Computed values

Si(100)-(2×1), with one OH and one H on each dimer, and every OH on the same side of the row, C atom (bonded to 3 H and N; one of 4 alike) of intact adsorbed Hf(NEtMe)4, coverage 0.42 per nm² by HSE06 ΔSCF on r2SCAN+rVV10 geometries (remark: not checked against measurements; the surface is metastable, as it has a lower form; at best metastable, as a reacted form is lower) => core-level C 1s binding-energy shift relative to C bonded to 3 H and N in gaseous Hf(NEtMe)4, a mean over 4 such atoms -1.01 eV
(Ca, Sn) co-doped layered hexagonal AlN with 8.33% Ca and 8.33% Sn on the cation sites, layers held flat, stress-free, Al40Ca4Sn4N48 SQS supercell, one configuration by r2SCAN+rVV10 => cell volume per cation 21.20 Å3, c-to-a ratio 1.272
Ti substituting for Al at the coincidence interface of RuAl(110) with Ta-terminated WC-type TaN(0001), one solute atom per 1.51 nm², matched at 6:10 surface cells, rotated by 24.7°, TaN strained by 1.6% and -0.5% by PBEsol (remark: not checked against measurements; an idealized interface, with no sites tried inside the TaN) => E_seg,min (from a substitutional site in bulk RuAl, negative if bound) 0.01 eV
ZrSiO4 (I41/amd), vacancy of Zr, charge -1, spin 1/2, about C1 symmetry, nucleus: Zr with 8 O at 2.11 to 2.29 Å, 4.22 Å from the atom with the most spin by HSE06 (remark: this charge is never the stable one; the state is in doubt) => ⁹¹Zr quadrupole coupling constant CQ -21.2 MHz, η 0.55, Voronoi atomic spin population ρ 0.000 electrons
gas-phase reaction Al(CH3)(NH2)2 + NH3 → Al(NH2)3 + CH4 by ωB97M-V//ωB97X-D3(BJ) => Eckart tunneling coefficient of the highest-lying transition state at 100 °C 5.2, Eckart tunneling coefficient of the highest-lying transition state at 200 °C 2.6, Eckart tunneling coefficient of the highest-lying transition state at 300 °C 1.9, Eckart tunneling coefficient of the highest-lying transition state at 400 °C 1.6
RhCl3 on the Al/Rh-terminated (110) surface of RhAl at an initial CH3CH(CH2)CH3 coverage of 3.0 nm⁻², surface cell area 1.01 nm² by rev-vdW-DF2 (remark: the layer rearranges into a higher form than its reference, and a lower one may exist; an adsorbed state may be short-lived; it may split as it lands) => adsorbate net charge from Bader charge analysis -1.56 e, work-function difference between the surface with and without the adsorbate 0.84 eV, harmonic ν_max of the adsorbate 303 cm-1
wurtzite-phase Zn0.67Mg0.33O (0001) layer between two grounded Al-terminated RuAl (001) contacts, 8 cation monolayers, alloy ordered with zigzag chains of the minor cation, misfit taken up by straining the CsCl-type RuAl, atomically abrupt interfaces, no domain walls by LDA on r2SCAN+rVV10 geometries (remark: not checked against measurements; the electrode is strained by up to 5.9%; sensitive to the k-mesh; carriers spilled into the film in r2SCAN+rVV10, so barriers and fields reflect a pinned band edge, not the interface) => Ez in the film (+z along the out-of-plane polarization) -1.6 MV/cm
gas-phase protolysis SiI(CH3)2(N(CH3)2) + HI → SiI2(CH3)(N(CH3)2) + CH4 by ωB97M-V//ωB97X-D3(BJ) => reaction enthalpy ΔHr (298 K) -73.5 kJ mol⁻¹, reaction free energy ΔG at 100 °C and 1 bar -72.4 kJ mol⁻¹, reaction free energy ΔG at 200 °C and 1 bar -71.6 kJ mol⁻¹, reaction free energy ΔG at 300 °C and 1 bar -70.6 kJ mol⁻¹, reaction free energy ΔG at 400 °C and 1 bar -69.4 kJ mol⁻¹
NbAs (I41md), free-standing 1.65 nm diameter [100] nanowire, 42 atoms per repeat, as Nb21As21 by r2SCAN (remark: partly reconstructed from the ideal cut; magnetic here, unlike the bulk, perhaps spuriously; its moments gain little, and may vanish with more k-points) => DOS at EF 0.436 states/(eV atom)
m-HfO2, complex formed by Si incorporated on the Hf sublattice and the Cu interstitial, charge +2, spin 1/2, about C1 symmetry, nucleus: O with 1 Cu at 1.92 Å and 3 Hf at 2.13 to 2.17 Å, 1.92 Å from the atom with the most spin by DD-PBE0 on HSE06 geometries => ¹⁷O isotropic hyperfine coupling constant -26.9 MHz, axial component of the ¹⁷O hyperfine tensor, (A∥ − A_iso)/2 -13.8 MHz, eQV_zz/h at the ¹⁷O nucleus -2.84 MHz, Voronoi atomic spin population ρ 0.073 electrons
α-cristobalite SiO2(101) with 4.9 Q³ silanols/nm², surface O atom (bonded to H and Si, and to Hf of the adsorbate; donating an H bond to O; 0.1 Å above the adsorbate-free surface's top heavy atom) beside the adsorbed product of the step O-Hf(NEtMe)3* + O → O-HfO(NEtMe)2* + NEtMe (earlier: Hf(NEtMe)4 binds at O-H and loses NEtMe as HNEtMe), 0.61 nm⁻² coverage by r2SCAN ΔSCF on r2SCAN+rVV10 geometries (remark: its lab check passed, but had no case like this; the product may have lower forms) => O 1s core ionization energy (relative to the vacuum level of the surface with no adsorbate, calibrated using one experimental peak) 538.48 eV, oxygen 1s core-electron binding energy shift (ΔCEBE) from the same level in the substrate 0.50 eV, initial-state contribution to the O 1s core-level shift relative to the substrate peak 0.56 eV, O 1s final-state shift vs. the substrate line -0.06 eV
cubic Sc2O3 (No. 206), Bi incorporated on the Sc sublattice, Wyckoff 8a site, 6-fold coordinated by O, mean neighbour distance 2.12 Å by r2SCAN => Bader charge of the Bi atom in charge state +2 2.63 e, Bader charge of the Bi atom in charge state 0 1.93 e, Bader charge of the Bi atom in charge state -2 0.95 e
atomic oxygen occupying a subsurface interstice of the stepped Rh(211) facet, 4 O* per cell, areal density 5.6 nm⁻², weakest-binding one moved to its minimum-energy site 2.15–4.3 Å under the surface, other O* staying adsorbed by RPBE on rescaled rev-vdW-DF2 geometries (remark: the same calculation in rev-vdW-DF2 missed its lab check on pure metals) => relative energy (on-surface oxygen taken as zero) 2.75 eV
amorphous In-Ga-Zn oxide (In:Ga:Zn = 4:2:3), O atom (neighbours Ga at 1.85 Å (which has 4 O), Ga at 1.86 Å (4 O), In at 2.19 Å (6 O)), defect-free, quenched sample 5, 1 eV broadening, energy scale calibrated to ZnO's measured peak by r2SCAN with a full core hole (remark: not checked against measurements; a learned potential made the glass) => O K-edge absorption cross section at the 1st of 3 peaks 0.95 Mb, O K-edge XAS intensity at the top of peak 2 of 3 (as a cross section) 1.13 Mb, O K-edge NEXAFS cross section at the 3rd of 3 maxima 0.95 Mb
rutile GeO2, Ag interstitial by G₀W₀@r2SCAN + r2SCAN relaxation energies (remark: a lower state may be missing; less sure for a partly filled d or f shell; the host's gap may be too narrow; not converged with the cell's size; not checked against measurements) => (2+/1+) level relative to the valence band maximum 1.67 eV
reaction [SnCl(H2O)3]⁺ + Cl⁻ ⇌ [SnCl2(H2O)] + 2 H2O in aqueous solution by ωB97M-V/C-PCM//B3LYP-D4 with no outer waters (remark: the same calculation in ωB97M-V/SMD missed its lab check) => base-10 logarithm of the binding constant K at 25 °C 8.3
In-Ga-O in the amorphous phase (In:Ga at. ratio 1:1), In atom (bonded to 5 O; 2.80 Å from the defect) at an O vacancy (charge +2; the missing O was bonded to 3 In and 1 Ga; nearest metals In at 2.3 Å, Ga at 2.4 Å, In at 2.6 Å, In at 2.8 Å and In at 3.8 Å) by r2SCAN (remark: not checked against measurements; a learned potential made the glass; without the cell's charged background, about 0.2 eV higher per unit of positive charge; with the core hole its sign may differ) => In 1s BE shift (initial state only) vs. mean In BE of the defect-free film 0.53 eV, In 1s binding energy shift without final-state effects, relative to the same atom in the absence of the defect 0.29 eV
elementary step Ru(acac)2(CO)2* → Ru(CH3C(O)CHC(CH2)O)(acac)(CO)2* + H* on Ru(0001) with 5.0 O nm⁻² preadsorbed, 1.59 nm² cell, acac: acetylacetonate by harmonic transition-state theory on rev-vdW-DF2 (remark: this method missed its lab check on clean surfaces' barriers; may be too fast, as any rise to the separated fragments isn't counted) => log10(k1/s⁻¹), forward step, T = 200 °C 12.6, log10(k1/s⁻¹), forward step, T = 300 °C 12.5, log10(k1/s⁻¹), forward step, T = 400 °C 12.5
hydroxylated α-Al2O3(0001), with 15.3 bridging OH per nm², band of the Al-O stretch of OH bonded to two Al (3 modes per cell) at the reacting site after the step O-H* + HfI4 → O-HfI3* + HI, 1.4 nm² cell by r2SCAN+rVV10 (remark: such values missed their lab check in r2SCAN+rVV10; the product may have lower forms; less sure, as it couples to atoms that were held) => lower end of the band's harmonic frequency range 677 cm-1, highest harmonic frequency in the band 698 cm-1
adsorbate-free Ta(110), C atom (in C4O4W; bonded to O and W, and to 3 Ta of the surface; C-O 1.40 Å, C-W 2.26 Å, C-surface Ta 2.10 to 2.38 Å; one of 2 alike) of the adsorbed product of the step W(CO)5* → W(CO)4* + CO* (earlier: W(CO)6 dissociates at its bond to CO), 0.81 nm⁻² coverage by r2SCAN+rVV10 (remark: the product may have lower forms) => vertical offset Δz from the highest non-H atom of the pre-adsorption surface 1.5 Å
amorphous indium gallium zinc oxide with an atomic ratio of In:Ga:Zn = 5:1:3, In atom (bonded to 5 O; 3.53 Å from the defect) at an O vacancy (charge +2; the missing O was bonded to 3 In and 1 Zn; nearest metals Zn at 2.2 Å, In at 2.4 Å, In at 2.5 Å, In at 2.6 Å and In at 3.0 Å) by LAK on r2SCAN geometries (remark: such values missed their lab check, which had only other elements; a learned potential made the glass) => ¹¹⁵In quadrupole coupling C_Q (eQV_zz/h) 153 MHz
gaseous NHCl, name: chlorohydridonitrogen by binary-encounter-Bethe (BEB) theory on Hartree-Fock orbitals with an ωB97M-V threshold (remark: not checked against measurements) => electron-impact total ionization cross section (TICS) at 12 eV 0.151 Å², electron-impact total ionization cross section (TICS) at 15 eV 0.670 Å², electron-impact total ionization cross section (TICS) at 20 eV 1.78 Å²
monoclinic ZrO2, complex formed by Ta incorporated on the Zr sublattice and the O self-interstitial, ground-state configuration in each charge state by r2SCAN (remark: not checked against measurements) => lowest of the three principal elastic dipole components, charge -1, Fermi level pinned to the VBM (positive = lattice dilation) -7.2 eV, middle principal elastic dipole moment at charge -1, Fermi level at VBM (sign convention: positive expands the crystal) -5.1 eV, largest principal value of the elastic dipole tensor in charge state -1 with the Fermi level at the VBM (positive for lattice expansion) 3.7 eV
galena (PbS) (Fm-3m), Sb on Pb's site by r2SCAN+rVV10 with HSE06 band edges (remark: a further charge may be stable; this method missed its lab check) => maximum stable charge state, q_max 1 e, minimum stable charge q_min 0.00 e